First-principles data

| formula | symmetry | case | method | remark | result |
|---|---|---|---|---|---|
| Ni7Cu2 | P-31m | (11-20) surface, 6.4 Å film | LDA | - | magnetic moment per atom 0.44 Bohr magnetons per atom |
| ordered BeZnTe₁.₅S₀.₅ | Cm, No. 8 | - | PBEsol | - | calculated energy gap 1.12 eV |
| MgAgCu(0 0 1) slab | P4/nmm, No. 129 | 10.0-Å-thick slab | HSE06 | - | calculated energy gap 0.00 eV |
| ordered Sc₁.₅Al₁.₅NO₃ | C2/m, No. 12 | - | GW (G0W0 from r2SCAN) | - | calculated largest gap near EF 5.010 eV; calculated E_gap (HOMO-LUMO) 5.010 eV |
| Y₄SiPTe₂ | P2/m, No. 10 | neutral Va_Y defect (next to 2 P, 1 Si and 3 Te), 32-atom host supercell, chemical potentials taken from the elemental phases | r2SCAN+SOC | doubtful: it includes the strain energy of another functional's geometry | ΔEf 3.58 eV |
| Bi2Sb2STe5 | P-1 | - | HSE06+D3(BJ) | - | calculated largest gap near EF 0.365 eV; calculated E_gap (HOMO-LUMO) 0.365 eV |
| K2CdSn | Cmcm | - | r²SCAN | - | lattice parameter a 10.90 Å; unit-cell parameter b 8.632 Å; lattice parameter c 6.445 Å |
| Ca₄Mg₃ | R3̄, No. 148 | neutral Va_Ca defect (next to 2 Ca and 6 Mg), calcium-rich, 28 atoms/cell | PBEsol | - | ΔEf 0.78 eV |